Simulation summary

## tetragonal CdCu$_2$SiO$_4$ in I$\bar{4}$
HSE06 results
complexity factor of the electrons in HSE06: 1
electron mass in HSE06, in the lightest direction: 0.41 mₑ
electron mass in HSE06, in the heaviest direction: 0.53 mₑ
assured complexity factor of the electrons in HSE06: 1
assured density-of-states mass of the electrons in HSE06: 0.44 mₑ
least vertical distance from the electrons' band to the next, near its edge, in HSE06, up to 5 eV: 3.86 eV

## tetragonal perovskite TiPbO$_3$
HSE06 results
complexity factor of the electrons in HSE06: 5.7
electron mass in HSE06, in the lightest direction: 0.67 mₑ
least vertical distance from the electrons' band to the next, near its edge, in HSE06: 0.40 eV
assured complexity factor of the electrons in HSE06: 2.8
assured density-of-states mass of the electrons in HSE06: 2.00 mₑ
least vertical distance from the electrons' band to the next, near its edge, in HSE06, up to 5 eV: 0.40 eV